Computed values

According to PET-OMAD-S+D3(BJ) (machine-learned potential), a neutral Sb vacancy (next to 2 S and 4 Te) in Sb6S2Te7 (P-1) (30-atom cell, from the pure elements) has a formation energy of 0.90 eV.

At the GGA-PBEsol level, a neutral tellurium vacancy (site 3 of 4) in monoclinic BeZnTe₂ (Cm, monoclinic) (32-atom cell, chemical potentials of the pure elements) shows a formation energy of 3.15 eV.

According to r2SCAN+rVV10, a neutral Sc-on-Mn antisite in ScMnAl (Imma) (36-atom cell, from the pure elements) (remark: doubtful: it includes the strain energy of another functional's geometry) has a formation energy of -3.75 eV.

According to HSE06 hybrid DFT, neutral oxygen in an interstitial position in monoclinic Ge₂STe (Cc, monoclinic) (32-atom cell, chemical potentials of the pure elements) (remark: doubtful: it includes the strain energy of another functional's geometry) has a formation energy of -0.64 eV.